{"compound": "BaMnPF(101) surface", "space_group": "#129", "system": "P termination above MnF", "method": "r2SCAN", "local magnetic moment of the topmost Mn atoms [Bohr magnetons]": 3.83}
{"compound": "double perovskite Ba2NiOsO6(111) surface", "system": "half a plane of Ni termination above BaO3", "method": "r2SCAN", "local magnetic moment of the topmost Ni atoms [Bohr magnetons]": 1.41, "local magnetic moment of the topmost Os atoms [Bohr magnetons]": 0.72}
{"compound": "Tb4Fe3B6(110) surface", "space_group": "#12", "system": "half a plane of B termination above Tb, Tb, 2 B and Fe", "method": "r2SCAN", "remark": "4f moments left out", "local magnetic moment of the topmost Fe atoms [Bohr magnetons]": 2.12}
{"compound": "PbYb2S4(110) surface", "space_group": "#62", "system": "S (out of Pb2S2) termination above Yb (out of YbS), half a plane of S, S (out of YbS), YbS, Pb2S (out of Pb2S2) and YbS", "method": "r²SCAN+rVV10", "local magnetic moment of the topmost Yb atoms [Bohr magnetons]": 0.47}
{"compound": "NaFe(SO4)F·2H2O(100) surface", "space_group": "#11", "system": "2 H termination above Na", "method": "r²SCAN+U", "local magnetic moment of the topmost Fe atoms [Bohr magnetons]": 3.42}
{"compound": "Co2GeO4(11-20) surface", "space_group": "#166", "system": "half a plane of CoO2 termination above CoGeO2", "method": "r²SCAN+U", "local magnetic moment of the topmost Co atoms [Bohr magnetons]": 2.37}
{"compound": "β-BaV2(P2O7)2(010) surface", "system": "half a plane of Ba termination above O", "method": "r²SCAN+U", "local magnetic moment of the topmost V atoms [Bohr magnetons]": 1.51}
{"compound": "Er3FeSi3(20-1) surface", "space_group": "#12", "system": "Er termination above Er2Si", "method": "r2SCAN", "remark": "4f moments left out", "local magnetic moment of the topmost Fe atoms [Bohr magnetons]": 2.21}
{"compound": "Y2Co2In(110) surface", "space_group": "#65", "system": "Y termination above Co", "method": "r2SCAN", "local magnetic moment of the topmost Co atoms [Bohr magnetons]": 1.73}
{"compound": "EuCuIn4(001) surface", "space_group": "#63", "system": "half a plane of In termination above In and EuCuIn", "method": "r2SCAN", "local magnetic moment of the topmost Eu atoms [Bohr magnetons]": 6.91}
{"compound": "L12-ordered CoPt3(110) surface", "system": "half a plane of CoPt termination above 2 Pt", "method": "r2SCAN", "local magnetic moment of the topmost Co atoms [Bohr magnetons]": 2.25, "local magnetic moment of the topmost Pt atoms [Bohr magnetons]": 0.26}
{"compound": "CeRh2P2", "space_group": "P4/nmm", "system": "(001) surface, ending in half a plane of P over Rh", "method": "r2SCAN", "local magnetic moment of the topmost Ce atoms [Bohr magnetons]": 0.63}
{"compound": "AgMnPO4(011) surface", "space_group": "#2", "system": "4 O termination above Mn", "method": "r²SCAN+U", "local magnetic moment of the topmost Mn atoms [Bohr magnetons]": 4.12}
{"compound": "marcasite-type NiSe2", "space_group": "Pnnm", "system": "(100) surface, ending in half a plane of Ni over Se", "method": "r2SCAN", "local magnetic moment of the topmost Ni atoms [Bohr magnetons]": 0.15}
{"compound": "Cs2RbFe(CN)6(001) surface", "space_group": "#14", "system": "N (out of CsN) termination above Cs (out of CsN) and C", "method": "r2SCAN", "local magnetic moment of the topmost Fe atoms [Bohr magnetons]": 0.87}
{"compound": "Y2ScCrS6", "space_group": "P21/c", "system": "(010) surface, ending in S over S and Y", "method": "r2SCAN", "local magnetic moment of the topmost Cr atoms [Bohr magnetons]": 2.62}
{"compound": "ZrCoSn(10-10) surface", "space_group": "#189", "system": "half a plane of ZrCoSn termination above Sn", "method": "r2SCAN", "local magnetic moment of the topmost Co atoms [Bohr magnetons]": 0.17}
{"compound": "C8H24F6N7NiP(010) surface", "space_group": "#2", "system": "2 H termination above H and C3H", "method": "r²SCAN+rVV10", "local magnetic moment of the topmost Ni atoms [Bohr magnetons]": 1.59}
{"compound": "NiP4O11(10-1) surface", "space_group": "#14", "system": "half a plane of O termination above half a plane of O, PO, P, PO, half a plane of O, 2 O, half a plane of O, 2 O, O, P, Ni, Ni, P, O, 2 O, 2 O, 2 O, 2 O, PO, P, PO, PO, P, PO, 2 O, 2 O, 2 O and 2 O", "method": "r²SCAN+U", "local magnetic moment of the topmost Ni atoms [Bohr magnetons]": 1.71}
{"compound": "BaCoF5(001) surface", "space_group": "#19", "system": "2 F termination above BaF", "method": "r²SCAN+U", "local magnetic moment of the topmost Co atoms [Bohr magnetons]": 3.09}
{"compound": "Rb2Nb6VCl18", "space_group": "R-3", "system": "(11-20) surface, ending in half a plane of Cl over 2 Cl, Cl, Nb, half a plane of Cl and NbCl", "method": "r²SCAN+U", "local magnetic moment of the topmost V atoms [Bohr magnetons]": 2.43}
{"compound": "MoMn2B4", "space_group": "Immm", "system": "(001) surface, ending in Mn over B", "method": "r2SCAN", "local magnetic moment of the topmost Mn atoms [Bohr magnetons]": 3.20}
{"compound": "BaCrSeO6(10-1) surface", "space_group": "#5", "system": "O termination above BaCrSeO3", "method": "r2SCAN", "local magnetic moment of the topmost Cr atoms [Bohr magnetons]": 0.76}
{"compound": "Ca2YIrO6(010) surface", "space_group": "#14", "system": "O termination above O and Ca", "method": "r2SCAN", "local magnetic moment of the topmost Ir atoms [Bohr magnetons]": 0.74}
{"compound": "LiLa2ReO6(010) surface", "space_group": "#14", "system": "O termination above O", "method": "r2SCAN", "local magnetic moment of the topmost Re atoms [Bohr magnetons]": 0.34}
{"compound": "LuCoC", "space_group": "P42/mmc", "system": "(001) surface, ending in half a plane of Lu over CoC", "method": "r2SCAN", "local magnetic moment of the topmost Co atoms [Bohr magnetons]": 1.24}
{"compound": "NaVSe2(01-12) surface", "space_group": "#166", "system": "Se termination above NaV", "method": "r2SCAN", "local magnetic moment of the topmost V atoms [Bohr magnetons]": 1.65}
{"compound": "Ba2VSe4(010) surface", "space_group": "#11", "system": "Se termination above Ba2VSe2", "method": "r²SCAN+rVV10", "local magnetic moment of the topmost V atoms [Bohr magnetons]": 0.59}
{"compound": "Ti3Si", "space_group": "P42/n", "system": "(001) surface, ending in Si (out of TiSi) over Ti (out of TiSi) and Ti", "method": "r2SCAN", "local magnetic moment of the topmost Ti atoms [Bohr magnetons]": 0.47}
{"compound": "CaFeF5(001) surface", "space_group": "#14", "system": "half a plane of F termination above F, Fe, F, F, F, 2 Ca, F, F, F, Fe, F, 2 F and F", "method": "r²SCAN+U", "local magnetic moment of the topmost Fe atoms [Bohr magnetons]": 3.99}
{"compound": "Ca2Co6P5(101) surface", "space_group": "#139", "system": "Co termination above P, P, Co and Ca", "method": "r2SCAN", "local magnetic moment of the topmost Co atoms [Bohr magnetons]": 1.10}
{"compound": "Nb4FeSi(101) surface", "space_group": "#124", "system": "2 Nb termination above FeSi", "method": "r2SCAN", "local magnetic moment of the topmost Fe atoms [Bohr magnetons]": 2.55}